Simulation summary

Crystal & Symmetry & System & Method & ΔH$_{f}$ [eV atom⁻¹] \\
\hline
Zn15SiO16 & Cm & - & B3LYP & -1.67 \\
Ta2CF2 & P-3m1 & - & r2SCAN & -1.73 \\
tetragonal FeCoNi$_{3}$ & P4/mmm, no. 123 & - & r2SCAN & -0.09 \\
rhombohedral Hf$_{4}$BN$_{3}$ & R$\bar{3}$m, no. 166 & - & r2SCAN & -1.59 \\
WSeS & P-3m1 & - & HSE06+D3 & -0.76 \\
monoclinic Ag$_{2}$HgGeTe$_{2}$Se$_{2}$ & C2, no. 5 & - & r2SCAN+rVV10 & -0.15 \\
tetragonal tricadmium silicate & P4/nmm, no. 129 & - & r2SCAN & -1.89 \\
monoclinic Pb$_{7}$ZrSn$_{8}$Te$_{16}$ & C2/m, no. 12 & - & r2SCAN+rVV10 & -0.38 \\
rhombohedral Rh$_{26}$Pd$_{39}$C & R$\bar{3}$, no. 148 & treated as non-magnetic & r2SCAN & 0.04 \\
monoclinic Sr$_{7}$Mg$_{16}$HgP$_{16}$ & Cm, no. 8 & - & r2SCANh & -1.06 \\
monoclinic Cu$_{2}$MgSiTeSe$_{3}$ & Cm, no. 8 & - & r2SCAN & -0.56 \\
tetragonal Er$_{2}$TeO$_{6}$ & P4$_{2}$/mnm, no. 136 & - & HSE06 & -2.60 \\